r2SCAN meta-GGA predicts that Ti3Cu2O(001) (P4132) (thickness t = 8.3 Å) has a mean nearest-neighbour (NN) spacing of 2.142 Å, a film thickness (nucleus to nucleus) of 7.458 Å and a separation of the closest pair of atoms of 1.895 Å. HSE06 hybrid DFT gives the point defect Mg(In) in Ag5In (R32) (1-in-4 replacement) (remark: doubtful) a DOS near EF (about ±0.4 eV) of 0.222 states/eV per atom. r2SCAN meta-GGA gives the point defect Ga(Si) in Ca3Co4Si4 (I-42m) (1-in-12 replacement) a DOS near EF (about ±0.4 eV) of 0.547 states/eV per atom. r2SCAN meta-GGA gives Zr substituting for Sb in famatinite Cu3SbS4 (I-42m) (1 in 4) a DOS near EF (about ±0.4 eV) of 0.383 states/eV per atom. DFT (PBEsol) predicts that the point defect Bi(Sn) in CdGa2SnO6 (C2/c) (1-in-4 replacement) has a substitutional energy of 2.42 eV. HSEsol predicts that Bi substituting for Te in MgZn3Se3Te (P3m1) (1 in 4) has a theoretical E_gap (HOMO-LUMO) of 0.000 eV. r2SCAN meta-GGA predicts that a film with its surfaces parallel to the (110) planes of Sc4Ru3Si (≈9-Å-thick layer with the outermost Ru substituted by Ni, indices in the ordered crystal's lattice basis) has a theoretical band gap Eg of 0.00 eV. HSE06 hybrid DFT gives Sr3Mg2Zn7(100) (C2/m) (thickness t = 14.0 Å) a theoretical band gap Eg of 0.00 eV. DFT (PBEsol) predicts that Cu2InSb (Pmc21) has an aggregate shear-wave velocity VS of 1.841 km/s and a Debye temperature derived from elastic moduli of 236.1 K. DFT (PBEsol) gives Ta6Nb5(100) (C2/m) (thickness t = 11.7 Å) a surface energy of 2.80 J m-2. LDA+U predicts that barium manganese fluoride(010) (Cmc21) (thickness t = 15.1 Å) (remark: not the ground state) has a largest atomic spin magnetic moment of 4.651 Bohr magnetons. r2SCAN meta-GGA gives Ta16CaPd15 (I4mm) a DOS near EF (about ±0.4 eV) of 0.691 states/eV per atom. DFT (PBEsol) gives Ni3Ti-type ZrPd3(0001) (thickness t = 11.5 Å) a surface energy of 1.91 J m-2. r2SCAN meta-GGA predicts that the point defect Pd(Si)× (site 1 of 3) in Sr2Pt3PdSi4 (P-4m2) (30-atom host supercell) has an average outward relaxation of the first-neighbor shell around the defect of 0.173 Å and a largest displacement magnitude among host-lattice atoms of 0.175 Å. SevenNet-l3i5 (machine-learned potential) gives Cu2ZnAl2 (Pmmn) a cell volume per atom of 14.8 Å³ per atom. r2SCAN meta-GGA predicts that the point defect As(Se) in Mg2CdZnSe4 (I-42m) (1-in-16 replacement) (remark: doubtful) has a total magnetization of the cell of 0.333 Bohr magnetons and a largest atomic spin magnetic moment of 0.116 Bohr magnetons.